DFT results

Ca4Al6O13 (space group I-43m); r2SCAN (remark: with most of the surface rearranged); mean surface energy of the equilibrium shape: 1.47 J/m²; flatness of the equilibrium shape: 1; elongation of the equilibrium shape: 1; sphericity of the equilibrium shape: 0.97; formation energy of a 5 nm particle: -3.114 eV per atom
Ni8Cd2Zn5Al2 (space group I4/mmm); r2SCAN; mean surface energy of the equilibrium shape: 1.21 J/m²; share of the equilibrium shape on its main form of face: 45 %; flatness of the equilibrium shape: 1.96; elongation of the equilibrium shape: 1; sphericity of the equilibrium shape: 0.83; formation energy of a 5 nm particle: -0.166 eV per atom
tetragonal ScNbO<sub>4</sub> (space group I-4m2, No. 119); r2SCAN; mean surface energy of the equilibrium shape: 0.91 J/m²; share of the equilibrium shape on its main form of face: 75 %; flatness of the equilibrium shape: 1; elongation of the equilibrium shape: 1.56; sphericity of the equilibrium shape: 0.88; formation energy of a 5 nm particle: -3.228 eV per atom
trigonal Hf<sub>3</sub>GaC<sub>2</sub> (space group P-3m1, No. 164); r2SCAN; mean surface energy of the equilibrium shape: 1.87 J/m²; share of the equilibrium shape on its main form of face: 80 %; flatness of the equilibrium shape: 1; elongation of the equilibrium shape: 1; sphericity of the equilibrium shape: 0.85; formation energy of a 5 nm particle: -0.692 eV per atom
triclinic SnB<sub>4</sub>O<sub>7</sub> (space group P-1, No. 2); r2SCAN; mean surface energy of the equilibrium shape: 0.20 J/m²; share of the equilibrium shape on its main form of face: 58 %; flatness of the equilibrium shape: 3.65; elongation of the equilibrium shape: 1.66; sphericity of the equilibrium shape: 0.58; formation energy of a 5 nm particle: -2.309 eV per atom
cubic K<sub>3</sub>PO<sub>4</sub> (space group P2<sub>1</sub>3, No. 198); r2SCAN; mean surface energy of the equilibrium shape: 0.40 J/m²; flatness of the equilibrium shape: 1; elongation of the equilibrium shape: 1; formation energy of a 5 nm particle: -2.322 eV per atom
Ti17O32 (space group I-4m2); r2SCAN; mean surface energy of the equilibrium shape: 0.76 J/m²; share of the equilibrium shape on its main form of face: 91 %; flatness of the equilibrium shape: 1; elongation of the equilibrium shape: 1.38; sphericity of the equilibrium shape: 0.86; formation energy of a 5 nm particle: -3.198 eV per atom
CaZnF4 (space group I41/a); r2SCAN+rVV10; mean surface energy of the equilibrium shape: 0.75 J/m²; share of the equilibrium shape on its main form of face: 38 %; flatness of the equilibrium shape: 1.05; elongation of the equilibrium shape: 1; sphericity of the equilibrium shape: 0.94; formation energy of a 5 nm particle: -3.367 eV per atom
hexagonal FePd<sub>2</sub> (space group P6<sub>3</sub>/mmc, No. 194); r2SCAN; mean surface energy of the equilibrium shape: 1.50 J/m²; share of the equilibrium shape on its main form of face: 32 %; flatness of the equilibrium shape: 1.31; elongation of the equilibrium shape: 1; sphericity of the equilibrium shape: 0.91; formation energy of a 5 nm particle: 0.060 eV per atom
wurtzite BeTe; r2SCAN+rVV10; mean surface energy of the equilibrium shape: 0.65 J/m²; flatness of the equilibrium shape: 1
KY2Ge2Te2 (space group R-3m); r2SCAN+rVV10; mean surface energy of the equilibrium shape: 0.54 J/m²; share of the equilibrium shape on its main form of face: 43 %; flatness of the equilibrium shape: 1.07; elongation of the equilibrium shape: 1; formation energy of a 5 nm particle: -1.043 eV per atom
spinel CdIn<sub>2</sub>S<sub>4</sub>; r2SCAN+rVV10; mean surface energy of the equilibrium shape: 0.69 J/m²; flatness of the equilibrium shape: 1; elongation of the equilibrium shape: 1; sphericity of the equilibrium shape: 0.97; formation energy of a 5 nm particle: -0.697 eV per atom